Simulation summary

At the SevenNet-0+D3(BJ) (machine-learned potential) level, CsAg2F3 (Immm) shows a formation energy from the elements of -1.52 eV atom⁻¹.
According to DFT-HSE06, LaAgOSe (P4/nmm) has an elastic modulus C13 of 47.06 GPa, an elastic modulus C33 of 86.37 GPa, an elastic modulus C44 of 31.35 GPa, a νH of 0.283, a vL (polycrystal) of 4.115 km/s and an aggregate shear-wave velocity VS of 2.264 km/s.
At the DFT (LDA) level, InGeTe2 (R-3m) shows a density of states N(E) averaged over approximately EF ± 0.2 eV of 0.405 states/eV per atom and an average Fermi velocity of 7.694 10⁵ m/s.
According to DFT-HSE06, GaSc2AlN4 (Pmmm) has a bulk modulus K of 228 GPa.
According to DFT-r2SCAN, Mn3SnGe2 (P6/mmm) has a magnetization M of 1.12 μB/atom.
According to MACE-MPA-0 (machine-learned potential), Sr2HfAlO6 (Fm-3m) has a lowest q = 0 optical phonon frequency ν_opt (minus sign if imaginary) of 52.38 1/cm.
According to DFT-PBEsol, FeO2 (iron dioxide) (P42nm) (ε = +1.6% along [100], all other strain components zero) has a mean nearest-neighbour distance of 1.834 Å, a smallest first-neighbour distance of oxygen of 1.834 Å and a longest O bond length in the first coordination shell of 1.877 Å.
At the DFT-r2SCAN level, Sr4NiPtCu2P4 (Imm2) (remark: doubtful) shows a density of states N(E) averaged over approximately EF ± 0.4 eV of 0.299 states/eV per atom.
According to DFT-r2SCAN, Zr3ScAg4 (I4mm) has a cell volume per atom of 20.0 Å3/atom.
At the DFT-PBEsol level, Zn4AsPN6 (Cm) (+2% biaxial strain in the (010) plane) (remark: without LO-TO splitting) shows a highest Γ-point phonon frequency of 915 1/cm.
At the PET-OMat-S (machine-learned potential) level, MgBeSn2P2As2 (P1) shows a lowest q = 0 optical phonon frequency ν_opt (minus sign if imaginary) of 77.02 1/cm.
At the DFT-PBEsol level, Fr2CdTe2 (Ibam) (remark: without LO-TO splitting) shows a highest Γ-point phonon frequency of 154 1/cm.